First-principles data

r2SCAN+rVV10 run on BaPt4Sb6 (R-3) finished: shear modulus of elasticity = 50 GPa, modulus of elasticity = 129 GPa
r²SCAN run on Ti2Ta14WSi4B18 (Cmmm) finished: shear modulus of elasticity = 221 GPa, modulus of elasticity = 525 GPa
PBEsol run on YBe2F7 (No. 205) finished: shear modulus of elasticity = 21 GPa, modulus of elasticity = 56 GPa
LDA run on Zr7W2Ge2C8 (P63/mmc) finished: shear modulus of elasticity = 129 GPa, modulus of elasticity = 326 GPa
r²SCAN run on Ti2VN3 (No. 62) finished: shear modulus of elasticity = 198 GPa, modulus of elasticity = 482 GPa
r²SCAN run on AlF3 (P21/m) finished: shear modulus of elasticity = 48 GPa, modulus of elasticity = 104 GPa
r2SCAN+rVV10 run on Mg2ZrTe4 (P2/m) finished: shear modulus of elasticity = 26 GPa, modulus of elasticity = 64 GPa
r2SCAN+rVV10 run on CsY3Zr5N9 (No. 156) finished: shear modulus of elasticity = 106 GPa, modulus of elasticity = 265 GPa
r²SCAN run on LuAlF6 (No. 148) finished: shear modulus of elasticity = 30 GPa, modulus of elasticity = 52 GPa
r²SCAN run on Hf5Ga2B8 (No. 187) finished: shear modulus of elasticity = 112 GPa, modulus of elasticity = 282 GPa
r²SCAN run on Mg4VO5 (No. 166) finished: shear modulus of elasticity = 130 GPa, modulus of elasticity = 310 GPa
r²SCAN run on ZnBeAlPN4 (No. 33) finished: shear modulus of elasticity = 140 GPa, modulus of elasticity = 344 GPa
r2SCAN+rVV10 run on Cd14GeTe16 (I-42m) finished: shear modulus of elasticity = 13 GPa, modulus of elasticity = 36 GPa
r²SCAN run on Lu2PtSi3 (No. 191) finished: shear modulus of elasticity = 72 GPa, modulus of elasticity = 182 GPa
r²SCAN run on IrPO4 (No. 63) finished: shear modulus of elasticity = 77 GPa, modulus of elasticity = 197 GPa
r²SCAN run on PdZrTe (No. 129) finished: shear modulus of elasticity = 22 GPa, modulus of elasticity = 61 GPa
r²SCAN run on Mo6Re (No. 12) finished: shear modulus of elasticity = 126 GPa, modulus of elasticity = 330 GPa
r²SCAN run on ScPt4Al (No. 139) finished: shear modulus of elasticity = 91 GPa, modulus of elasticity = 238 GPa
r²SCAN run on Ra2InPaO6 (No. 123) finished: shear modulus of elasticity = 68 GPa, modulus of elasticity = 173 GPa
r2SCAN+rVV10 run on rhombohedral ZIS finished: shear modulus of elasticity = 21 GPa, modulus of elasticity = 55 GPa
r2SCAN+rVV10 run on Na2TeO2F4 (No. 136) finished: shear modulus of elasticity = 18 GPa, modulus of elasticity = 48 GPa
r2SCAN+rVV10 run on LiSn2O3(OH)3 (No. 8) finished: shear modulus of elasticity = 33 GPa, modulus of elasticity = 89 GPa
r²SCAN run on NiAs-type MnSb (P63/mmc) finished: shear modulus of elasticity = 34 GPa, modulus of elasticity = 84 GPa
r²SCAN run on ScTi3Ni3Pt9 (No. 12) finished: shear modulus of elasticity = 104 GPa, modulus of elasticity = 271 GPa
r²SCAN run on Li2ScO2F (No. 59) finished: shear modulus of elasticity = 62 GPa, modulus of elasticity = 155 GPa
r2SCAN+rVV10 run on KSrSc2Zn8 (No. 191) finished: shear modulus of elasticity = 27 GPa, modulus of elasticity = 68 GPa
r2SCAN+rVV10 run on Ba2Ga6Sn9Sb2 (F-43m) finished: shear modulus of elasticity = 29 GPa, modulus of elasticity = 71 GPa
r2SCAN+rVV10 run on K8Sr9Sn7HCl38F (No. 1) finished: shear modulus of elasticity = 13 GPa, modulus of elasticity = 34 GPa
r²SCAN run on Sc11ThN12 (No. 123) finished: shear modulus of elasticity = 144 GPa, modulus of elasticity = 348 GPa
r²SCAN run on LiGdAg15Al7B8O32 (No. 1) finished: shear modulus of elasticity = 43 GPa, modulus of elasticity = 118 GPa
PBEsol run on Mo13C10 (No. 44) finished: shear modulus of elasticity = 213 GPa, modulus of elasticity = 530 GPa
PBEsol run on Pt4Si3As (No. 4) finished: shear modulus of elasticity = 48 GPa, modulus of elasticity = 131 GPa